With transition-state theory on rev-vdW-DF2//r²SCAN+rVV10, we obtain for the reaction GaCl3 → GaCl2* + Cl* at a full inhibitor layer of (dimethylamino)trimethylsilane (bound by SiMe3(NMe2) + H* → SiC3H9* + C2H7N; 2.5 per nm²) on non-crystalline HfO₂ with 6.7 surface OH groups per square nanometer (A = 1.19 nm², P = 10 Pa) (remark: not checked against measurements; one patch of a glass that a learned potential made; the product can fall back, so it assumes a further step that takes 1 s; with estimated vibrations) a log₁₀ of the net reaction rate per surface site (s⁻¹) at 150 °C, side reactions ignored of -15.5, a log₁₀ of the net reaction rate per surface site (s⁻¹) at 250 °C, side reactions ignored of -12.6 and a log₁₀ of the net reaction rate per surface site (s⁻¹) at 350 °C, side reactions ignored of -12.3.